Computed values

* CsGaGeSe3 (Cmcm): r2SCAN+rVV10 shifted to the HSE06 gap theoretical absorption threshold measured from the band-gap energy 0.40 eV, E_onset (direct absorption, α = 10/μm) 1.47 eV, direct optical absorption coefficient α at λ = 589 nm 11 per μm, limiting efficiency of a 0.5-micrometre-thick solar cell based on the direct absorption spectrum 21.0 %
* CaYAuGa (P4mm): r²SCAN plasma energy 4.18 eV, square root of the mean-square Fermi velocity 5.90 ×10⁵ m/s, ρ0λ product 17.0 ×10⁻¹⁶ Ω m², ħω_p,min 3.33 eV, maximum plasma frequency 4.55 eV, product of bulk resistivity and mean free path (ρ0λ) along the optimal axis 14.5 ×10⁻¹⁶ Ω m²
* ScInIrO6 (P-31c): r2SCAN shifted to the HSE06 gap refractive index in the long-wavelength limit 2.72, high-frequency dielectric constant 7.41, index of refraction at 589 nm 3.66, birefringence in the long-wavelength limit 0.134, birefringence value (Δn) at λ = 589 nm 0.949, E_onset (direct absorption, α = 1/μm) 1.79 eV
* Zr3Ta2Ga3 (P63/mcm): r²SCAN N_4d(EF) of Zr in states/(eV·Zr atom) 0.38, N_5d(EF) of Ta in states/(eV·Ta atom) 0.63, N_4s(EF) of Ga in states/(eV·Ga atom) 0.005, N_4p(EF) of Ga in states/(eV·Ga atom) 0.15